{"compound": "Ir on W's site in amorphous W4N", "system": "mean over sites", "method": "PBEsol on r2SCAN geometries", "remark": "not checked against measurements; a learned potential made the glass; other atoms move most in some hops; sites were chosen for an easy hop of the host's atom", "barrier to hop into a neighbouring W vacancy [eV]": 0.75}
{"compound": "Nb substituting for W in amorphous W2N", "system": "average over sites", "method": "RPBE on r2SCAN geometries", "remark": "not checked against measurements; a learned potential made the glass; some hops end in hardly any well; sites were chosen for an easy hop of the host's atom", "barrier to hop into a neighbouring W vacancy [eV]": 1.10, "activation energy of the vacancy hop relative to W's own (barrier difference less binding) [eV]": -0.75}
{"compound": "Bi substituting for W in amorphous WN", "system": "average over sites", "method": "DFT (r2SCAN)", "remark": "not checked against measurements; a learned potential made the glass; only 1 site gave a value; sites were chosen for an easy hop of the host's atom", "barrier to hop into a neighbouring W vacancy [eV]": 0.94}
{"compound": "Rh substituting for W in amorphous W4N", "system": "average over sites", "method": "PBEsol on r2SCAN geometries", "remark": "not checked against measurements; a learned potential made the glass; other atoms move most in some hops; sites were chosen for an easy hop of the host's atom", "barrier to hop into a neighbouring W vacancy [eV]": 0.56}